Simulation summary

When the gas-phase dissociative ionization e⁻ + MoOCl(NEt2) → MoOCl + NEt2⁺ (rearranged) + 2 e⁻ is calculated with PBE0-D3(BJ)//ωB97X-D3(BJ) (remark: not checked against measurements; a ground state's spin is unsure), the thermochemical reaction threshold ΔE(0 K) is 8.47 eV.
When a Mo atom (in ClMoO2; bonded to 2 O and Cl, and to N of the surface) of the adsorbed product of the step N-H* + MoO2Cl2 → N-MoO2Cl* + HCl on TiN(111) with a full NH adlayer extending the nitrogen sublattice (areal coverage of 1.08 per square nanometer) is calculated with RPBE ΔSCF on r2SCAN+rVV10 geometries (remark: not checked against measurements; an idealized termination; the product may have lower forms; less sure for a transition metal in a compound), the binding-energy shift ΔEB of the Mo 3d5/2 level from that of Mo bound to 2 O and 2 Cl in gaseous MoO2Cl2 after addition of the adsorbate-free surface's work function φ is -6.44 eV.
When a Cl atom (in Cl3Hf; bonded to Hf, and to W of the surface; one of 2 alike) of the adsorbed product of the step HfCl4 → HfCl3* + Cl* on clean W(110) surface (areal coverage of 0.88 per square nanometer) is calculated with RPBE ΔSCF on r2SCAN+rVV10 geometries (remark: its lab check passed, but had no case like this; the product may have lower forms), the BE(Cl 2p3/2) relative to the Fermi edge with single-line experimental calibration is 199.19 eV.
We ran transition-state theory on optB88-vdW//r2SCAN+rVV10 (no better than guessing on published processes) on the initial uptake of MoCl5 after the inhibitor HCOOH (100 Pa; a layer with a one-molecule gap in each cell wherever it stays) on bare W(110) versus amorphous Si3N4 with 4.3 NH2 and 4.3 NH per nm² (precursor at 10 Pa) (remark: r2SCAN+rVV10 missed its lab check on sticking probabilities; first steps on ideal surfaces, not a film's selectivity; one patch of a glass that a learned potential made; the limits are for a further step that takes 1 s or no time; the slab has a lower form; this approach missed its lab check on selectivity; uptake on Si3N4 may be too low) and found that its lower limit of log_10[R_uptake(W(110))/R_uptake(Si3N4)] at 250 °C is 0.5 and its log10(uptake rate on W(110) / uptake rate on Si3N4) at 250 °C, upper limit is 4.0.